DFT results

tetragonal Sn3Si2C (I-4m2) by DFT (LDA) => volumetric mass density 5.237 g cm⁻³, average nearest-neighbour interatomic distance 2.407 Å, cell length a 3.978 Å, lattice parameter c 17.01 Å, mean bond length between the Sn site and its 4 nearest neighbours 2.448 Å
tetragonal SrAl2HfO6 (P4/mmm) by DFT (r2SCAN) => volumetric mass density 6.959 g cm⁻³, average nearest-neighbour interatomic distance 1.971 Å, cell length a 3.674 Å, lattice parameter c 7.353 Å, mean bond length between the Sr site and its 12 nearest neighbours 2.719 Å
CrH2 (Fm-3m) by DFT-PBE (remark: not the ground state) => volumetric mass density 5.176 g cm⁻³, average nearest-neighbour interatomic distance 1.779 Å, cell length a 4.108 Å, mean bond length between the Cr site and its 8 nearest neighbours 1.779 Å
orthorhombic TaZr2MoB8 (Pmmm) by DFT-PBEsol => volumetric mass density 8.022 g cm⁻³, average nearest-neighbour interatomic distance 2.016 Å, cell length a 3.113 Å, lattice parameter b 5.385 Å, lattice parameter c 6.740 Å, mean bond length between the Ta site and its 12 nearest neighbours 2.420 Å
tetragonal Pb2HfSnO6 (P4/mmm) by DFT-PBEsol => volumetric mass density 9.786 g cm⁻³, average nearest-neighbour interatomic distance 2.208 Å, cell length a 4.104 Å, lattice parameter c 8.136 Å, mean bond length between the Pb site and its 12 nearest neighbours 2.894 Å
orthorhombic Sr2ZrSnO6 (Amm2) by DFT-PBEsol => volumetric mass density 5.812 g cm⁻³, average nearest-neighbour interatomic distance 2.179 Å, cell length a 8.147 Å, lattice parameter b 5.805 Å, lattice parameter c 5.813 Å, mean bond length between the Sn site and its 4 nearest neighbours 2.030 Å
HfAg (P4/nmm) by DFT (r2SCAN) => volumetric mass density 12.31 g cm⁻³, average nearest-neighbour interatomic distance 2.880 Å, cell length a 3.424 Å, lattice parameter c 6.591 Å, mean bond length between the Hf site and its 12 nearest neighbours 3.103 Å
hexagonal Mn2BiP2 (P6_3/mmc) by rev-vdW-DF2 => volumetric mass density 7.470 g cm⁻³, average nearest-neighbour interatomic distance 2.403 Å, cell length a 3.259 Å, lattice parameter c 18.41 Å, mean bond length between the Bi site and its 6 nearest neighbours 2.896 Å
rhombohedral Cd2SeTe (R-3m) by DFT-PBEsol => volumetric mass density 7.241 g cm⁻³, average nearest-neighbour interatomic distance 2.880 Å, cell length a 4.093 Å, lattice parameter c 20.46 Å, mean bond length between the Cd site and its 6 nearest neighbours 2.916 Å
tetragonal TaSi2C3 (I-4m2) by DFT (r2SCAN) => volumetric mass density 6.483 g cm⁻³, average nearest-neighbour interatomic distance 1.936 Å, cell length a 3.176 Å, lattice parameter c 13.87 Å, mean bond length between the Ta site and its 4 nearest neighbours 2.074 Å
monoclinic Lu4AlNbO10 (Cc), -3.6% biaxial strain in the (100) plane by DFT-PBE => volumetric mass density 7.389 g cm⁻³, average nearest-neighbour interatomic distance 1.947 Å, shortest bond length from Nb to its first coordination sphere 1.838 Å, maximum distance from Nb to its first-shell neighbors 1.936 Å, ε_zz (z normal to the (100) plane) 2.475 %
Ge-II by DFT-PBEsol => volumetric mass density 6.576 g cm⁻³, average nearest-neighbour interatomic distance 2.656 Å, cell length a 5.125 Å, lattice parameter c 2.793 Å, shortest distance between germanium and a neighbouring atom 2.656 Å [lab value: Ge (cubic, Fd-3m): density = 5.323 g/cm³ (298 K)]
rhombohedral LuAl3O6 (R3) by DFT (r2SCAN) => volumetric mass density 6.139 g cm⁻³, average nearest-neighbour interatomic distance 1.898 Å, cell length a 4.994 Å, lattice parameter c 13.22 Å, mean bond length between the Lu site and its 6 nearest neighbours 2.238 Å
orthorhombic SnSi7 (Pmm2) by DFT-PBE => volumetric mass density 2.965 g cm⁻³, average nearest-neighbour interatomic distance 2.395 Å, cell length a 3.962 Å, lattice parameter b 7.935 Å, lattice parameter c 5.617 Å, mean bond length between the Sn site and its 4 nearest neighbours 2.573 Å
orthorhombic Pb3SnTi2O9 (Cmmm) by DFT-PBEsol => volumetric mass density 8.625 g cm⁻³, average nearest-neighbour interatomic distance 2.091 Å, cell length a 5.620 Å, lattice parameter b 16.85 Å, lattice parameter c 3.985 Å, mean bond length between the Sn site and its 6 nearest neighbours 2.035 Å
trigonal PtZnGa2 (P-3m1) by DFT-PBE => volumetric mass density 9.135 g cm⁻³, average nearest-neighbour interatomic distance 2.589 Å, cell length a 4.033 Å, lattice parameter c 5.161 Å, mean bond length between the Ga site and its 6 nearest neighbours 2.665 Å
rhombohedral GeSn5N8 (R-3m) by DFT-PBE => volumetric mass density 7.048 g cm⁻³, average nearest-neighbour interatomic distance 2.104 Å, cell length a 6.387 Å, lattice parameter c 15.57 Å, average distance from the Sn site to its first coordination shell 2.167 Å
trigonal AsSbCl3I3 (P3) by PBE+D3(BJ) => volumetric mass density 4.106 g cm⁻³, average nearest-neighbour interatomic distance 2.594 Å, cell length a 7.097 Å, lattice parameter c 6.338 Å, mean bond length between the As site and its 6 nearest neighbours 2.717 Å
rhombohedral MgSiP2 (R-3m) by DFT-PBEsol => volumetric mass density 2.897 g cm⁻³, average nearest-neighbour interatomic distance 2.480 Å, cell length a 3.483 Å, lattice parameter c 18.71 Å, shortest distance between magnesium and a neighbouring atom 2.694 Å [lab value: MgSiP2 (chalcopyrite, I-42d): density = 2.29 g/cm³ (from lattice constants)]
Ba2HfTiO6 (P4/mmm) by DFT (LDA) (remark: doubtful: the cells may differ in a second way, such as a distortion that only some of them made, so their differences needn't come from the stated change) => volumetric mass density 7.524 g cm⁻³, average nearest-neighbour interatomic distance 2.159 Å
tetragonal Sn2ZrTiO6 (P4/mmm) by DFT-PBEsol => volumetric mass density 6.038 g cm⁻³, average nearest-neighbour interatomic distance 2.129 Å, cell length a 4.033 Å, lattice parameter c 7.988 Å, mean bond length between the Sn site and its 12 nearest neighbours 2.844 Å
rhombohedral InGaSn2O6 (R3) by DFT-PBE => volumetric mass density 6.552 g cm⁻³, average nearest-neighbour interatomic distance 2.095 Å, cell length a 5.576 Å, lattice parameter c 14.63 Å, mean bond length between the In site and its 3 nearest neighbours 2.162 Å
monoclinic Pd3Fe (C2/m) by DFT-PBE => volumetric mass density 10.59 g cm⁻³, average nearest-neighbour interatomic distance 2.686 Å, cell length a 9.111 Å, lattice parameter b 2.774 Å, lattice parameter c 4.753 Å, lattice parameter β (conventional cell) 101.7 deg
tetragonal Ba2HgCoO4 (P4/mmm) by DFT-PBEsol => volumetric mass density 7.108 g cm⁻³, average nearest-neighbour interatomic distance 2.149 Å, cell length a 3.756 Å, lattice parameter c 9.905 Å, mean bond length between the Co site and its 4 nearest neighbours 1.878 Å
monoclinic YSc6AlN8 (C2/m) by DFT-PBE => volumetric mass density 4.443 g cm⁻³, average nearest-neighbour interatomic distance 2.187 Å, cell length a 10.12 Å, lattice parameter b 4.566 Å, lattice parameter c 8.979 Å, lattice parameter β (conventional cell) 116.3 deg
trigonal GaAl2As3 (P3m1) by DFT-PBE => volumetric mass density 4.082 g cm⁻³, average nearest-neighbour interatomic distance 2.483 Å, cell length a 4.059 Å, lattice parameter c 9.934 Å, mean bond length between the As site and its 4 nearest neighbours 2.485 Å
cubic PtSe (Fm-3m) by DFT-PBEsol => volumetric mass density 12.87 g cm⁻³, average nearest-neighbour interatomic distance 2.605 Å, cell length a 5.210 Å, shortest distance between platinum and a neighbouring atom 2.605 Å
rhombohedral Mn2OSe (R-3m) by DFT-PBEsol => volumetric mass density 6.204 g cm⁻³, average nearest-neighbour interatomic distance 2.313 Å, cell length a 3.408 Å, lattice parameter c 16.35 Å, mean bond length between the O site and its 6 nearest neighbours 2.216 Å
rhombohedral TaCr4C5 (R-3m), spins alternating (11-20) planes by DFT-PBEsol => volumetric mass density 8.487 g cm⁻³, average nearest-neighbour interatomic distance 2.033 Å
Hf3CrN4 (C2/m) by DFT-PBEsol => volumetric mass density 12.45 g cm⁻³, average nearest-neighbour interatomic distance 2.159 Å, cell length a 10.20 Å, lattice parameter b 3.152 Å, lattice parameter c 5.426 Å, lattice parameter β (conventional cell) 100.1 deg
Nb2TaGeO8 (Pmm2) by DFT-PBEsol => volumetric mass density 7.476 g cm⁻³, average nearest-neighbour interatomic distance 2.046 Å, cell length a 3.483 Å, lattice parameter b 3.507 Å, lattice parameter c 10.32 Å, mean bond length between the Nb site and its 4 nearest neighbours 2.037 Å
trigonal GaInAsSb (P3m1) by DFT-PBE => volumetric mass density 5.305 g cm⁻³, average nearest-neighbour interatomic distance 2.595 Å, cell length a 4.373 Å, lattice parameter c 7.206 Å, mean bond length between the In site and its 4 nearest neighbours 2.731 Å